Computed values

formula	space group	system	method	remark	result	lab value
Cs2ReCl6 (cesium hexachlororhenate(IV))	Fm-3m	-	hybrid DFT (HSE06)	-	maximum local spin moment 2.626 Bohr magnetons	-
Sc3Fe4Si4	Immm	-	DFT (PBE)	-	maximum local spin moment 1.620 Bohr magnetons	-
Fe3AlO6	R3	-1.6% uniaxial strain along [0001]	DFT (PBE)	-	maximum local spin moment 3.776 Bohr magnetons; total energy per atom referenced to zero strain 1.931 meV atom⁻¹; applied uniaxial stress (σ > 0 for tension) -3.734 GPa	-
TiBiSc2O6	R3	on the lattice of TiBiFe2O6	LAK	-	maximum local spin moment 0.364 Bohr magnetons	-
CaRuO2Te	P4/mmm	-	WC	doubtful	maximum local spin moment 0.000 Bohr magnetons	-
Sb2TiAlO6	Pmm2	at 7.5 GPa	HSEsol	-	maximum local spin moment 0.694 Bohr magnetons	-
Mn3B2HfO8	Pmc21	-	DFT (r2SCAN)	-	maximum local spin moment 4.580 Bohr magnetons	-
CoCrO4 (cobaltous chromate)	Cmcm	+1.6% biaxial strain in the (010) plane	DFT (PBE)	-	maximum local spin moment 2.428 Bohr magnetons; total energy per atom referenced to zero strain 3.317 meV atom⁻¹; average in-plane stress (σ_xx + σ_yy)/2 (tensile > 0) 2.629 GPa	-
Fe4V4Si7	I4/mmm	-	DFT (PBE)	-	maximum local spin moment 0.890 Bohr magnetons	-
CaNiBO4	Ccc2	-	DFT (r2SCAN)	-	maximum local spin moment 1.850 Bohr magnetons	-
Mn2BiCl	P3m1	-	revPBE	-	maximum local spin moment 4.016 Bohr magnetons	-
MnNbBr6	P-31m	-	DFT (PBE)	-	maximum local spin moment 4.503 Bohr magnetons	-
ZnNiF5	P21/c	-	DFT (r2SCAN)	-	maximum local spin moment 2.190 Bohr magnetons	-
MnSb2F12	-	2D form, +1.5% uniaxial strain in its plane, at right angles to a shortest lattice vector, other dimensions held	HSE03	-	maximum local spin moment 4.292 Bohr magnetons	-
LiAg2VO4	Pmn21	-	PBE+U	-	maximum local spin moment 0.000 Bohr magnetons	-
CdCl2-type CoCl2	R-3m	-	DFT (PBEsol)	-	maximum local spin moment 2.440 Bohr magnetons	ordered moment = 3.1 μB (rhombohedral, for Co, neutron diffraction)